First-principles data

Compound	System	Theory	Remark	Harmonic normal-mode frequency [cm^-1]
low-cristobalite SiO2(101) (single-silanol coverage: 4.9 nm⁻²)	band of the bend of OH bonded to Si (mixed with the Si-O stretch of OH bonded to Si; motion of the slab's own bonds; the lower in wavenumber of 2 such; one mode per cell) at the reacting site before the step O-SiMe3* + Sn(NMe2)4 → O-Sn(NMe2)3* + SiMe3(NMe2) (earlier: SiMe3(NMe2) binds at O-H and loses NMe2 as HNMe2), cell area 1.6 nm²	GGA-PBEsol	such values missed their lab check in r2SCAN+rVV10	874